{"formula": "orthorhombic ZrO₂(100)", "sg": "Pca2₁", "case": "7.9 Å slab", "xc": "PBEsol", "ionization potential [eV]": 7.3}
{"formula": "gamma-InSe", "sg": "R3m", "case": "sheet, 2 layers", "xc": "LDA", "ionization potential [eV]": 5.6}
{"formula": "rhombohedral Sn₂Si₃C₂Ge₃(112̄0)", "sg": "R3m", "case": "3.7 Å slab", "xc": "r2SCAN", "ionization potential [eV]": 4.7}
{"formula": "Si₃H", "case": "two-dimensional structure, outermost H replaced by Br", "xc": "r2SCAN", "ionization potential [eV]": 5.5}
{"formula": "K2NaAlF6", "sg": "Fm-3m", "case": "(110) surface, 11.5 Å film", "xc": "PBEsol", "ionization potential [eV]": 7.5}
{"formula": "monoclinic Be₃ZnSTeSe₂(010)", "sg": "Cm", "case": "11.4 Å slab", "xc": "PBE", "ionization potential [eV]": 5.8}
{"formula": "orthorhombic SnGeSe₂", "sg": "Pmc2₁", "case": "two-dimensional structure, 2-layer stack", "xc": "PBE0@PBE", "remark": "doubtful", "ionization potential [eV]": 5.4}
{"formula": "monoclinic HfZrO₄(100)", "sg": "P2₁", "case": "10.1 Å slab", "xc": "PBEsol", "ionization potential [eV]": 7.3}
{"formula": "trigonal GaAlN₂(112̄0)", "sg": "P3m1", "case": "9.4 Å slab", "xc": "vdW-DF", "ionization potential [eV]": 5.9}
{"formula": "GeSe", "case": "sheet", "xc": "LDA", "ionization potential [eV]": 4.4}
{"formula": "monoclinic BiSb₅Te₉", "sg": "Cm", "case": "two-dimensional structure, 1 ML", "xc": "LDA", "ionization potential [eV]": 5.3}
{"formula": "monoclinic BiSbTe₃", "sg": "P2/m", "case": "two-dimensional structure, 1 ML", "xc": "LDA", "ionization potential [eV]": 5.2}